* Ga3LaSrO7 in Cmm2: r²SCAN magnetization M 0.00 μB/atom
* TiGeO4 in Pmn21: r²SCAN formation energy -2.56 eV atom⁻¹
* CdAc3NaO6 in R-3c: HSE06 computed electronic band gap 4.23 eV
* MgB2C2 in Cmce, Be replacing B: the study of a defect (r2SCAN, against HSE06's band edges, with one trapped carrier's self-interaction removed) E_f(defect) at E_F = (E_V + E_C)/2 for the most favorable chemical potentials 2.26 eV
* chalcopyrite AgAlS2 in I-42d: QSGW computed electronic band gap 4.15 eV; vs experiment: band gap 3.13 eV (chalcopyrite)
* V5Ta5Rb6O28 in Pm: a search for hops corrected in HSE06 (with a learned potential, which alone relaxed some or all structures) lowest barrier to long-range interstitial Cu migration with the HSE06 hybrid functional 1.83 eV
* Au2Mo3N2 in P-3m1: r²SCAN density ρ 13.04 g/cm3, E_compound − E_competing phases 81 meV/atom, crystal binding energy relative to isolated atoms 4.99 eV atom⁻¹, D(E_F) 0.50 per eV per atom
* ZrAgCsTe2S in Pnma: r2SCAN+rVV10 density ρ 5.60 g/cm3, E_compound − E_competing phases 5 meV/atom, crystal binding energy relative to isolated atoms 4.17 eV atom⁻¹
* B6O in R-3m: r²SCAN density ρ 2.62 g/cm3, E_compound − E_competing phases -40 meV/atom, crystal binding energy relative to isolated atoms 6.43 eV atom⁻¹; vs experiment: density 2.64 g/cm³ (B4C type, powder)
* NbZr4N5 in I4/mmm: r²SCAN density ρ 7.43 g/cm3, E_compound − E_competing phases 59 meV/atom, crystal binding energy relative to isolated atoms 7.08 eV atom⁻¹, D(E_F) 0.32 per eV per atom
* SrCuBeGaSe4 in P31: r²SCAN density ρ 4.93 g/cm3, E_compound − E_competing phases 60 meV/atom, crystal binding energy relative to isolated atoms 3.86 eV atom⁻¹
* Ruddlesden–Popper Sn2Ba3O7: r2SCAN+rVV10 density ρ 6.89 g/cm3, E_compound − E_competing phases -1 meV/atom, crystal binding energy relative to isolated atoms 5.44 eV atom⁻¹
* In3Au7Pd8 in Amm2: r2SCAN+rVV10 formation energy -0.36 eV atom⁻¹
* AlZn2SbTe2 in Cc: r2SCAN+rVV10 formation energy -0.42 eV atom⁻¹
* Zn3Cu2Ni2Ge in Pmmn: r2SCAN+rVV10 formation energy -0.17 eV atom⁻¹
* AlSc2ZnCuO6 in P2/m: r²SCAN bulk elastic modulus 173 GPa
* Ir3GaAs2 in Pnma: r²SCAN density ρ 14.01 g/cm3, E_compound − E_competing phases 90 meV/atom, crystal binding energy relative to isolated atoms 5.33 eV atom⁻¹, D(E_F) 0.30 per eV per atom
* Bi2W3O12 in Pca21, interstitial Cl: the study of a defect (r2SCAN, against HSE06's band edges) E_f(defect) at E_F = (E_V + E_C)/2 for the most favorable chemical potentials 3.51 eV, chlorine interstitial defect formation energy relative to the pure element, with the Fermi level at midgap 2.31 eV
* Ni2In2Ga in P-3m1, (01-12) surface, no spin: PBEsol specific surface energy 1.23 J/m^2
* V2Ta3AgO13 in R-3c: r2SCAN+rVV10 magnetization M 0.00 μB/atom
* CoAl3O6 in P2: r²SCAN mean atomic volume 8.5 Å³/atom
* GaZn8Ge7N16 in P1, compare: mixture: BEEF-vdW against the same mixture relaxed again ΔE vs. competing-phase mixture (BEEF-vdW) 38 meV/atom
* BiSbSe3 in P21/c: the study of doping limits (r2SCAN+rVV10, against HSE06's band edges) n-type Fermi-level limit below E_C 0.07 eV
* Hf3C2S2 in R-3m: r²SCAN mean atomic volume 16.3 Å³/atom
* BaBi2Ru8O24 in R-3: r2SCAN+rVV10 mean atomic volume 13.2 Å³/atom
* Ni4LaCa in F-43m: r²SCAN shear modulus 35 GPa, Young's modulus 95 GPa
* Ga4CdSb4Se in R3m, La replacing Cd: a hydrogen-like model (on r2SCAN+rVV10's band mass) (remark: a hydrogen-like estimate) min(E_T − E_V, E_C − E_T) for the deepest defect level in HSE06 0.01 eV, La donor level below the conduction band minimum (HSE06) 0.01 eV
* Ti3FeO8 in Immm: r2SCAN+U density ρ 4.37 g/cm3, E_compound − E_competing phases 72 meV/atom
* Be3HgTe4(102) slab in I-42m: r²SCAN specific surface energy 0.31 J/m^2
* Pt2NiCo in P4/mmm: r²SCAN highest magnetic moment on any atom 2.19 μ_B, magnetic polarization J 0.82 T, unsigned degree of spin polarisation at E_F 68 %, min(E_non-FM) − E_FM 34 meV per magnetic atom
* Cu2MgSiTeSe3 in Cm: HSE06 computed electronic band gap 1.79 eV
* GaCsSe2 in C2/c: HSE06 mean atomic volume 36.0 Å³/atom